DFT (PBEsol) gives the (10-10) surface of wurtzite BeO (P63mc) (4.7 Å film) an IP of 6.91 eV.